{"compound": "AgBC4N4", "space_group": "No. 215", "system": "at 3 GPa", "method": "DFT (PBEsol)", "volume [Å^3/atom]": 17.3}
{"compound": "Ba3NiRu2Ir3As6", "space_group": "F222", "method": "HISS", "density of electronic states g(E) within roughly 0.4 eV on either side of the Fermi level [states/eV per atom]": 0.422}
{"compound": "Ti4O5", "space_group": "No. 87", "system": "+1% biaxial strain in the (100) plane", "method": "hybrid DFT (HSE06)", "volume [Å^3/atom]": 10.0}
{"compound": "GaO", "space_group": "No. 44", "method": "DFT (r2SCAN)", "electron band mass [m_e]": 0.26}